First-principles data

Compound  Space group  Theory  Bulk over shear modulus  Longitudinal sound speed [km/s]  Transverse sound speed [km/s]  Mean sound speed [km/s]  Debye temperature [K]  Minimum lattice thermal conductivity [W/(m K)]
AgMg(CO3)2  P-1  r2SCAN meta-GGA  2.12  6.14  3.31  3.69  504  1.5